Simulation summary

formula  symmetry  method  crystallographic density D<sub>x</sub> [g/cm3]  formation energy with respect to competing phases [meV/atom]  cohesive energy (E<sub>coh</sub>) [eV/atom]  electronic DOS g(E<sub>F</sub>) [per eV per atom]
Sc<sub>3</sub>P<sub>2</sub>S  Immm  DFT-r2SCAN  3.44  -7  5.53  0.27